Calculated properties

| Formula | Space group | Functional | Anisotropic Migdal–Eliashberg critical temperature Tc calculated with r²SCAN [K] | lab value |
|---|---|---|---|---|
| NbSn₂ | P6₂22 | anisotropic Eliashberg theory in r²SCAN | 4.8 | NbSn2 (Fddd): superconducting temperature = 2.6 K |
| DyAuIn₂ | Cmcm | anisotropic Eliashberg theory in r²SCAN | 0.3 | - |
| WNiB₂ | Pnma | anisotropic Eliashberg theory in r²SCAN | 0.0 | - |
| Sc₃SbSe₂ | C2/c | anisotropic Eliashberg theory in r²SCAN | 1.0 | - |
| Ta4SnC2 | Cmcm | anisotropic Eliashberg theory in r²SCAN | 3.1 | - |
| TmPt₇Sn₂ | I4/mmm | anisotropic Eliashberg theory in r²SCAN | 0.0 | - |
| B11 TiCu | - | anisotropic Eliashberg theory in r²SCAN | 0.0 | - |
| La₂Pt | R3̄m | anisotropic Eliashberg theory in r²SCAN | 2.2 | - |
| HoPt₃ | Pm3̄m | anisotropic Eliashberg theory in r²SCAN | 0.0 | - |
| Hf₂PbC MAX phase | - | anisotropic Eliashberg theory in r²SCAN | 0.5 | - |
| NiAs-type CuSn | P63/mmc | anisotropic Eliashberg theory in r²SCAN | 0.1 | CuSn (amorphous, metallic glass): superconducting temperature = 3.01 K |
| SrCu₃As₂ | C2/m | anisotropic Eliashberg theory in r²SCAN | 0.5 | - |